Computed values

Task: estimate the r2SCAN result for a neutral Ni-on-Fe antisite (site 2 of 2) in FePtNi2 [I4/mmm] (48-atom cell).
Answer: density of states within about 0.4 eV of the Fermi level 0.628 states/eV per atom, spin polarisation near the Fermi level -61.72 %, net spin moment of the cell 59.4 μB and largest spin moment on one atom 3.358 μB